r²SCAN gives an In atom (bonded to 5 O at 2.05 to 2.34 Å) in underdense amorphous InGaZnO₄ of density 5.53 g/cm³ (melt-quench model no. 7, without defects) (remark: such values missed their lab check, which had only other elements; a learned potential made the glass) a ¹¹⁵In NQCC (C_Q) of -273 MHz and an EFG asymmetry parameter η of 0.53.